Ti$_2$CrN (No. 166) by r2SCAN => volume per atom 12.7 Å³ per atom
Mo$_2$RhPt (No. 47) by PET-OMAD-S (machine-learned potential) => volume per atom 14.6 Å³ per atom
NbCoPdSi$_2$ (No. 119) by PET-OMat-S (machine-learned potential) => volume per atom 14.1 Å³ per atom
B$_5$N$_2$P$_2$As (No. 119), -1% uniaxial strain along [001] by PBEsol => volume per atom 9.5 Å³ per atom
CdAlInO4 (Imma) by LDA => volume per atom 11.8 Å³ per atom
Fr$_2$LuAgBr$_6$ (No. 225), +1.5% uniaxial strain along [110] by r2SCAN+D3(BJ)-ATM => volume per atom 34.9 Å³ per atom
Y2RhGa3 (Cm) by PET-OMAD-S (machine-learned potential) => volume per atom 19.1 Å³ per atom
CaC$_2$N$_2$Se$_2$ (No. 15), +3.6% uniaxial strain along [010] by PBEsol => volume per atom 18.3 Å³ per atom